We ran r²SCAN on Ge at the Σ7 (321)[-111] symmetric tilt grain boundary in bcc Mo (one solute atom per 0.93 nm²) (remark: this method missed its lab check) and found that its segregation energy from a substitutional site in bulk Mo (negative if bound) (most stable site) is -0.94 eV.